DFT results

[transition-state theory on optB88-vdW//r2SCAN+rVV10] Si0.5Ge0.5(100)-(2×1), with one H on each dimer atom, reaction Ge-H* + Ru(tmm)(CO)3 → Ge-Ru(CO)3(tmm·H)* (Ru(tmm)(CO)3 = tricarbonyl(trimethylenemethane)ruthenium), 1.22 nm² cell, gas at 10 Pa (remark: r2SCAN+rVV10 missed its lab check on sticking probabilities; a higher saddle may lie on the way; an unconfirmed saddle; from a constrained structure, not a true saddle; one random arrangement of the alloy): log10 of the net rate per site in s⁻¹ at 150 °C, ignoring competing reactions = -10.1, log10 of the net rate per site in s⁻¹ at 250 °C, ignoring competing reactions = -8.1, log10 of the net rate per site in s⁻¹ at 350 °C, ignoring competing reactions = -6.7, log10 of the net rate per site in s⁻¹ at 450 °C, ignoring competing reactions = -6.7
[transition-state theory on HSE06-D3(BJ)//r2SCAN+rVV10] hydroxylated monoclinic ZrO2(-111), with 4.5 bridging OH per nm², carrying the product of Ru(C6H6)(chd) → Ru(C6H6)* + chd, reaction Ru(C6H6)* + H2 → RuH(C6H6·H)*, 1.33 nm² surface unit cell, gas-phase pressure of 10 Pa (remark: not checked against measurements; a lower path may exist; the path runs on past a lower product; the product can fall back, so it assumes a further step that takes 1 s; with estimated vibrations): log10 of the net rate per site in s⁻¹ at 150 °C, ignoring competing reactions = -7.6, log10 of the net rate per site in s⁻¹ at 250 °C, ignoring competing reactions = -8.3, log10 of the net rate per site in s⁻¹ at 350 °C, ignoring competing reactions = -8.8, log10 of the net rate per site in s⁻¹ at 450 °C, ignoring competing reactions = -9.1
[transition-state theory on rev-vdW-DF2//r2SCAN+rVV10] amorphous SiO2 surface with an OH density of 4.1 nm⁻², reaction O-H* + Cu(dmap)2 → O-Cu(dmap)* + Hdmap (Cu(dmap)2 = bis(1-dimethylamino-2-propoxo)copper) at a full inhibitor layer of (dimethylamino)trimethylsilane (bound by SiMe3(NMe2) + H* → SiC3H9* + C2H7N; 2.8 per nm²), 1.45 nm² surface unit cell, gas-phase pressure of 10 Pa (remark: not checked against measurements; crowded by its periodic images; one patch of a glass that a learned potential made; the slab has a lower form; with estimated vibrations): log10 of the net rate per site in s⁻¹ at 150 °C, ignoring competing reactions = -22.9, log10 of the net rate per site in s⁻¹ at 250 °C, ignoring competing reactions = -19.5, log10 of the net rate per site in s⁻¹ at 350 °C, ignoring competing reactions = -17.2
[transition-state theory on optB88-vdW//r2SCAN+rVV10] bare TiN(100), reaction [C6H6O3P]* + Ru(tmm)(CO)3 → [C6H6O3P]Ru(tmm)(CO)2* + CO (Ru(tmm)(CO)3 = tricarbonyl(trimethylenemethane)ruthenium) at a full inhibitor layer of phenylphosphonic acid (bound by PhPO3H2 → PC6H6O3* + ½ H2; 4.5 per nm²), less one molecule per cell,, 1.78 nm² cell, gas at 10 Pa (remark: not checked against measurements; a higher saddle may lie on the way; with estimated vibrations): log10 of the net rate per site in s⁻¹ at 150 °C, ignoring competing reactions = -28.2, log10 of the net rate per site in s⁻¹ at 250 °C, ignoring competing reactions = -23.3, log10 of the net rate per site in s⁻¹ at 350 °C, ignoring competing reactions = -19.9
[transition-state theory on rev-vdW-DF2//r2SCAN+rVV10] clean (110) facet of W, reaction HfCp2Me2 → Hf(C5H5)2Me* + Me* (HfCp2Me2 = bis(cyclopentadienyl)dimethylhafnium) at a full inhibitor layer of aniline (bound by aniline → C6H6N* + ½ H2; 2.7 per nm²), 1.48 nm² surface unit cell, gas-phase pressure of 10 Pa (remark: not checked against measurements; from a constrained structure, not a true saddle; its electronic state is in doubt; the final products' energy is unknown; with estimated vibrations): log10 of the net rate per site in s⁻¹ at 150 °C, ignoring competing reactions = -32.3, log10 of the net rate per site in s⁻¹ at 250 °C, ignoring competing reactions = -26.9, log10 of the net rate per site in s⁻¹ at 350 °C, ignoring competing reactions = -23.2
[transition-state theory on rev-vdW-DF2//r2SCAN+rVV10] amorphous Al2O3 surface with an OH density of 7.2 nm⁻², reaction C7H18NO3Si* + H* → C7H19NO3Si at a full inhibitor layer of (3-aminopropyl)triethoxysilane (bound by APTES + H* → SiC7H18NO2* + C2H6O; 0.9 per nm²), simulation cell cross-section 1.11 nm² (remark: r2SCAN+rVV10 missed its lab check on layers' densities and losses; one patch of a glass that a learned potential made; the slab has a lower form): log10 of the net rate per site in s⁻¹ at 150 °C, ignoring competing reactions = -5.8, log10 of the net rate per site in s⁻¹ at 250 °C, ignoring competing reactions = -0.7, log10 of the net rate per site in s⁻¹ at 350 °C, ignoring competing reactions = 2.8, log10 of the net rate per site in s⁻¹ at 450 °C, ignoring competing reactions = 5.2
[transition-state theory on r2SCAN+rVV10] clean (110) surface of NiAl, reaction MoO2Cl2 → MoOCl2* + O* at a full inhibitor layer of butanethiol (bound by BuSH → C4H9S* + ½ H2; 6.5 per nm²), 0.92 nm² surface unit cell, gas-phase pressure of 10 Pa (remark: not checked against measurements; from a constrained structure, not a true saddle; includes a rearrangement of the surface; the inhibitors move aside, over an unknown barrier; the product can fall back, so it assumes a further step that takes 1 s; the top may be a constrained point on the way into the layer; with estimated vibrations): log10 of the net rate per site in s⁻¹ at 250 °C, ignoring competing reactions = -10.4, log10 of the net rate per site in s⁻¹ at 400 °C, ignoring competing reactions = -10.7, log10 of the net rate per site in s⁻¹ at 550 °C, ignoring competing reactions = -11.2
[transition-state theory on HSE06-D3(BJ)//r2SCAN+rVV10] a-Ta2O5/O-MoH(C5H5)2* with 4.7 OH nm⁻², formed via O-H* + MoCp2H2 → O-MoH(C5H5)2* + H2, reaction MoH(C5H5)2* + H2 → MoH2(C5H5)2* + H* (with that H on an atom that held the fragment, and then MoC10H12 leaves to the gas), 1.27 nm² surface unit cell, gas-phase pressure of 10 Pa (remark: not checked against measurements; a lower path may exist; an upper limit; one patch of a glass that a learned potential made; the precursor's own reaction is doubtful; the slab has a lower form): log10 of the net rate per site in s⁻¹ at 150 °C, ignoring competing reactions = -8.8, log10 of the net rate per site in s⁻¹ at 250 °C, ignoring competing reactions = -6.4, log10 of the net rate per site in s⁻¹ at 350 °C, ignoring competing reactions = -4.8, log10 of the net rate per site in s⁻¹ at 450 °C, ignoring competing reactions = -3.6
[transition-state theory on HSE06-D3(BJ)//r2SCAN+rVV10] AlN(0001), with NH2 on three in four of the top Al atoms and NH3 on the rest, carrying the product of Mo(MeCp)(CO)2(NO) → Mo(MeCp)(CO)(NO)* + CO, reaction Mo(MeCp)(CO)(NO)* + H2 → Mo(MeCp)(CO)(NO)(H2) (which leaves the surface), 1.00 nm² surface unit cell, gas-phase pressure of 10 Pa (remark: not checked against measurements; the polar slab has an unscreened field): log10 of the net rate per site in s⁻¹ at 150 °C, ignoring competing reactions = -6.4, log10 of the net rate per site in s⁻¹ at 250 °C, ignoring competing reactions = -4.4, log10 of the net rate per site in s⁻¹ at 350 °C, ignoring competing reactions = -3.1, log10 of the net rate per site in s⁻¹ at 450 °C, ignoring competing reactions = -2.2
[transition-state theory on HSE06-D3(BJ)//r2SCAN+rVV10] amorphous Si3N4 surface with 4.3 NH2 nm⁻² and 4.3 NH nm⁻², reaction [C8H18O3P]* + Ru(tmm)(CO)3 → [C8H18O3P]Ru(tmm)(CO)2* + CO (Ru(tmm)(CO)3 = tricarbonyl(trimethylenemethane)ruthenium) at a full inhibitor layer of octylphosphonic acid (bound by OctPO3H2 + NH2* → PC8H18O3* + NH3; 4.3 per nm²), less one molecule per cell,, 1.16 nm² surface unit cell, gas-phase pressure of 10 Pa (remark: not checked against measurements; a lower path may exist; a structure isn't fully relaxed; energies may be too low, as the slab itself rearranged; from a constrained structure, not a true saddle; its edge-sharing tetrahedra may be unusually reactive; one patch of a glass that a learned potential made; the final products' energy is unknown; the reference layer relaxed to a lower form; the slab has a lower form; with estimated vibrations): log10 of the net rate per site in s⁻¹ at 150 °C, ignoring competing reactions = -56.4, log10 of the net rate per site in s⁻¹ at 250 °C, ignoring competing reactions = -45.6, log10 of the net rate per site in s⁻¹ at 350 °C, ignoring competing reactions = -38.3
[transition-state theory on HSE06-D3(BJ)//r2SCAN+rVV10] amorphous HfO2 surface with an OH density of 6.7 nm⁻², reaction O-H* + Hf(MeCp)2Me(OMe) → O-Hf(MeCp)2(OMe)* + CH4 (Hf(MeCp)2Me(OMe) = methoxo(methyl)bis(methylcyclopentadienyl)hafnium) at a full inhibitor layer of ethanol (bound by EtOH + OH* → C2H5O* + H2O; 5.9 per nm²), less one molecule per cell,, 1.19 nm² surface unit cell, gas-phase pressure of 10 Pa (remark: not checked against measurements; a spectator ligand has slipped on or left its metal; one patch of a glass that a learned potential made; with estimated vibrations): log10 of the net rate per site in s⁻¹ at 150 °C, ignoring competing reactions = -22.5, log10 of the net rate per site in s⁻¹ at 250 °C, ignoring competing reactions = -19.1, log10 of the net rate per site in s⁻¹ at 350 °C, ignoring competing reactions = -16.8
[transition-state theory on optB88-vdW//r2SCAN+rVV10] clean (0001) facet of Ru, reaction Ru(tmm)(CO)3 → Ru(tmm)(CO)2* + CO* (Ru(tmm)(CO)3 = tricarbonyl(trimethylenemethane)ruthenium) at a full inhibitor layer of pinacolborane (bound by HBpin → BC6H12O2* + ½ H2; 2.5 per nm²), 1.57 nm² surface unit cell, gas-phase pressure of 10 Pa (remark: not checked against measurements; from a constrained structure, not a true saddle; the final products' energy is unknown; the inhibitors move aside, over an unknown barrier; the top may be a constrained point on the way into the layer; with estimated vibrations): log10 of the net rate per site in s⁻¹ at 150 °C, ignoring competing reactions = -39.0, log10 of the net rate per site in s⁻¹ at 250 °C, ignoring competing reactions = -31.7, log10 of the net rate per site in s⁻¹ at 350 °C, ignoring competing reactions = -26.7